| Compound | Space group | System | Theory | Strain energy [meV atom⁻¹] | Mean biaxial stress (tension positive) [GPa] |
|---|---|---|---|---|---|
| barium copper nickel oxide Ba2CuNiO4 | C2/m, #12 | (001) biaxial strain, ε_∥ = -3%, ε_⊥ = 0 | SevenNet-l3i5+D3(BJ) (machine-learned potential) | 19.27 | -7.003 |